{"formula": "Rb3KCu2Sb2", "sg": "No. 6", "case": "-1.2% [100] uniaxial strain", "xc": "r2SCAN", "remark": "doubtful: the cells may differ in a second way, such as a distortion that only some of them made, so their differences needn't come from the stated change", "conduction-band effective mass [m0]": 0.44}
{"formula": "HfH2Se2", "sg": "C2/m", "xc": "LDA", "remark": "doubtful", "conduction-band effective mass [m0]": 0.44}
{"formula": "p-chloranil (C6Cl4O2)", "xc": "HLE16", "remark": "doubtful", "conduction-band effective mass [m0]": 4.63}
{"formula": "V2OH2F2", "sg": "No. 15", "case": "shear strain of +3.6% between the [010] and [001] directions", "xc": "PBEsol", "remark": "doubtful", "conduction-band effective mass [m0]": 2.14}
{"formula": "HfSn3O8", "sg": "C222", "xc": "PBEsol", "conduction-band effective mass [m0]": 0.32}
{"formula": "Cs3MoO3H3", "sg": "No. 146", "case": "+1% [1-100] uniaxial strain", "xc": "WC", "conduction-band effective mass [m0]": 1.05}
{"formula": "PbBiPO6", "sg": "No. 149", "xc": "HSE06", "conduction-band effective mass [m0]": 0.40}
{"formula": "LaGeNbO6", "sg": "P-31c", "xc": "WC", "conduction-band effective mass [m0]": 1.11}